Crystal; Space group; Case; Theory; Remark; Result
monoclinic gallium oxide; -; (C_O + V_O) complex, on the O site with 3 Ga neighbours at a mean 1.91 Å and the O site with 4 Ga neighbours at a mean 2.01 Å, net spin 1 μB at charge -1 and 0 μB at charge -2, in a metastable form at charge -2; HSE06; "one charge is never the lowest (negative U); the host also self-traps holes; such values missed their lab check"; emission FWHM at 0 K for hole capture in charge state -2 0.48 eV
m-zirconia; -; Pd_Zr, net spin 0 μB at charge 0 and 1 μB at charge -1; r2SCAN; "the host also self-traps holes; such values missed their lab check"; emission FWHM at 0 K for hole capture in charge state -1 0.53 eV
zinc-blende GaP; F-43m; Pd on Ga's site, net spin 2 μB at charge +1 and 3 μB at charge 0; HSE06; "the spin is unsure; such values missed their lab check"; FWHM at 0 K of the luminescence from electron capture by a centre of charge +1 0.13 eV
ordered Hf0.5Zr0.5O2; Pc, no. 7; (V_O + H_i) complex, on the O site with 1 Hf + 2 Zr neighbours at a mean 2.11 Å, net spin 0 μB at charge +1 and 1 μB at charge 0; HISS; "one charge is never the lowest (negative U); the host also self-traps holes; such values missed their lab check"; emission FWHM at 0 K for hole capture in charge state 0 0.54 eV
wurtzite aluminum nitride; -; Al_i, net spin 0 μB at charge +1 and 1 μB at charge 0; HISS; such values missed their lab check; emission FWHM at 0 K for hole capture in charge state 0 0.53 eV
4H-SiC; P63mc; vacancy of Si next to interstitial F, on the quasi-cubic site of Si, net spin 2 μB at charge -1 and 1 μB at charge -2; HISS; "the spin is unsure; such values missed their lab check"; emission FWHM at 0 K for hole capture in charge state -2 0.35 eV
calcium fluoride; Fm-3m, no. 225; La_Ca, net spin 0 μB at charge +1 and 1 μB at charge 0; DD-r2SCAN; such values missed their lab check; emission FWHM at 0 K for hole capture in charge state 0 0.64 eV
α-quartz silica; P3221, no. 154; (Al_Si + As_Si) complex, net spin 0 μB at charge 0 and 1 μB at charge -1; HSE06; "one charge is never the lowest (negative U); such values missed their lab check"; emission FWHM at 0 K for hole capture in charge state -1 0.73 eV